Simulation summary

| Compound | Symmetry | System | Functional | Calculated bandgap [eV] |
|---|---|---|---|---|
| LaAl₂Si₂ | P3̄m1, No. 164 | biaxial ε_∥ = +1%, (0001) plane | r²SCAN+rVV10 | 0.00 |